[rev-vdW-DF2] Bi2In2Te5 [P-3m1, No. 164]: enthalpy of formation = -0.25 eV atom⁻¹